DFT results

BiSbSe3 (Pnma, orthorhombic)
functional: HSE06+D3
formation energy: -0.4 eV/atom

SrNiO3 (Pm-3m)
functional: r²SCAN+DMFT at 600 K
magnetic ions' share of the states at the poorer edge of the gap by DMFT, taken as 0 if there is no gap or a wide band sets it: 0.00 %

Ti5Co (Cmcm), (113) surface, no spin
functional: DFT (r2SCAN)
surface energy: 2.1 J/m2

rutile-type zinc fluoride
functional: DFT (r2SCAN)
density: 4.96 g/cm³
cohesive energy: 3.67 eV/atom
measured: density 4.9 g/cm³ (tetragonal), cohesive energy 3.63 eV per atom (heats of formation)

intermetallic MnGaAl (P4/nmm, tetragonal)
functional: DFT (r2SCAN)
net magnetic moment: 0.0 μB/atom

sulvanite (Cu3VS4), (100)-oriented surface
functional: DFT (r2SCAN)
remark: may be polar
surface energy: 0.7 J/m2

ZnAlSbTe (R3m), (11-20) surface
functional: r²SCAN+rVV10
surface energy: 0.6 J/m2

CsKTe3 (cesium potassium telluride) (Cmc2_1, orthorhombic)
functional: hybrid DFT (HSE06)
calculated band gap: 1.1 eV